First-principles data

Crystal; Symmetry; Case; Theory; Remark; Result; measured
RhSn2; Pnma; -; DFT-LDA; doubtful: it includes the strain energy of another functional's geometry; relative total energy (Fddd phase taken as zero) 73.00 meV per atom; -
BaP3; P21/c; -; DFT (PBEsol); -; "onset of the high-absorption region (α ≥ 10/μm) 1.736 eV; reflectance at 589 nm 41.26 %; refractive index at a wavelength of 589 nm 4.266; extinction coefficient k at 589 nm 1.149; refractive index at a wavelength of 193 nm 1.793; extinction coefficient k at 193 nm 2.364"; -
As4O7S; P-1; -; SevenNet-0+D3(BJ) (machine-learned potential); -; volume per atom 16 Å3/atom; -
CaSnTe2; P4/mmm; -; DFT (PBEsol); -; volume per atom 31 Å3/atom; -
AgCoRu2; P4/mmm; -; PET-OMat-S (machine-learned potential); -; "c44 93.19 GPa; VRH Poisson's ratio 0.332; longitudinal sound velocity v_l (polycrystalline) 4.981 km/s; shear sound speed (polycrystalline) 2.500 km/s; Debye characteristic temperature from elastic data 346.6 K"; -
Cd3Ru2Y; P6/mmm; -; r2SCAN+D3(BJ); -; volume per atom 20 Å3/atom; -
NiWAs2; P63/mmc; -; HSE06 hybrid DFT; -; compression modulus 180 GPa; -
MgO6Sn5; P4mm; under 1.5 GPa; DFT-LDA; -; hole conductivity effective mass (directional harmonic mean) 1.430 m_e; -
C12H10Cl2CdN2O4; P-1; -; SevenNet-l3i5+D3(BJ) (machine-learned potential); without LO-TO splitting; top zone-centre optical mode 3146 cm⁻¹; -
Ag2Co2Cu3; I4mm; -; EAM (force field); -; "c44 63.51 GPa; VRH Poisson's ratio 0.360; longitudinal sound velocity v_l (polycrystalline) 4.432 km/s; shear sound speed (polycrystalline) 2.074 km/s; Debye characteristic temperature from elastic data 292.3 K"; -
NiSi4Ta2Ti; Pmm2; under 3 GPa; DFT (PBEsol); -; volume per atom 14 Å3/atom; -
stishovite (silica); -; -; r2SCAN meta-GGA; -; "ρ 4.266 g/cm^3; average nearest-neighbour interatomic distance 1.762 Å; a-axis length 4.183 Å; unit-cell parameter c 2.673 Å; minimum distance from Si to any other atom 1.762 Å"; density = 4.28 g/cm³ (stishovite, ambient conditions), a = 4.179, c = 2.665 Å (stishovite, 298 K, X-ray diffraction)
NiTi2Zn5; I4/mmm; -; DFT (PBEsol); -; density of states within about 0.2 eV of the Fermi energy 0.680 states/eV per atom; -
AuCo2Sn4; R-3m; -; PET-OMat-S (machine-learned potential); without LO-TO splitting; top zone-centre optical mode 197 cm⁻¹; -
Ag3S4TlZr; P-43m; +1% (001) biaxial strain; DD-PBE0; -; calculated E_g (direct) 3.641 eV; -
Lu4AlSiNO8; P21/c; -; AK13; doubtful; electron effective mass 2.64 m_e; -
PSbSiZn; Cc; -; HSE06 hybrid DFT; -; electron effective mass 0.36 m_e; -
MgPb4Se2Te3; I4mm; -; LC-ωPBE+SOC; -; calculated E_g 2.9 eV; -
Ba2ClNaO6; Fm-3m; -; DFT (PBEsol); -; ΔH_f -1.4 eV atom⁻¹; -
RbNa2Bi; Pmmn; -; SG4; -; compression modulus 11 GPa; -
ordered Hg0.75Zn0.25Te; Pc; -; SCAN+rVV10; -; calculated E_g 0.0 eV; -
pyrite-type GeN2; Pa-3; -0.5% biaxial strain in the (001) plane; DFT (PBEsol); -; volume per atom 8 Å3/atom; -
MoTi4; I4/m; [100] axis strained uniaxially by +1.5%; r2SCAN-L; -; calculated E_g 0.0 eV; -
monoclinic CaGe2O5; -; -; HSE06 hybrid DFT; -; ΔH_f -2.2 eV atom⁻¹; -